first transition state in the aqueous cleavage of the In-As bond of In(OH)2(H2O)-AsH2 (a cluster model of InAs) by acetic acid, 3 further explicit waters, etchant at 1 mol/L, a path on which the metal first binds the new group; at this point: In-O forms
functional: ωB97M-V/SMD//B3LYP-D4
q_IAO(leaving As): -0.16 e
WBI of the forming In–O bond: 0.12